DFT results

With r²SCAN, we obtain for V_O near the SiO2/polar-face 4H-SiC interface (model 3) (5.2 Å into the amorphous SiO2 from interface 2, the C face, (000-1), of 4H-SiC against SiO2, at a site bonded to 2 Si) (remark: one site in one model; a metastable level in HSE06; not converged with the cell's size; the same calculation in HSE06 missed its lab check) a transition level above valence band of 4H-SiC (+2/+1) of 0.61 eV.